Simulation summary

We ran RPBE on rescaled r²SCAN geometries on the V_Ta–C complex in hexagonal TaB₂ (P6/mmm) (C next to 3 B, host B displaced off the lattice sites) (remark: not checked against measurements; the real crystal is probably full of vacancies, unlike this ideal one) and found that its ZPE-uncorrected E_bind(C_i–vacancy) with attraction taken as positive is 0.91 eV and its vacancy trap binding energy for the carbon interstitial (attraction positive, r2SCAN ZPVE included) is 0.92 eV.

We ran PBEsol on rescaled r²SCAN geometries on C trapped at a vacancy of N in V2N (P-31m) (the lowest of the inequivalent N sites, C next to 6 V) (remark: not checked against measurements; the lowest interstitial has a host atom off its site, which may take a high barrier to reach; in the undisturbed crystal it would dissolve less, bind to vacancies more strongly and perhaps move faster) and found that its ZPE-uncorrected E_bind(C_i–vacancy) with attraction taken as positive is 2.08 eV and its vacancy trap binding energy for the carbon interstitial (attraction positive, r2SCAN ZPVE included) is 2.08 eV.